{"formula": "interphase-boundary diffusion of Si along coincidence-matched Ru(0001)/Ti-terminated TiN(111)", "case": "matched at 16:13 surface cells, rotated by 13.9°, TiN strained by 0.3% and 0.3%", "xc": "RPBE", "remark": "the same calculation in r2SCAN missed its lab check; an idealized interface", "migration barrier of the Si_Ru–V_Ru complex in the [21̄1̄0] direction [eV]": 1.92, "migration barrier of the Si_Ru–V_Ru complex in the [011̄0] direction [eV]": 1.92}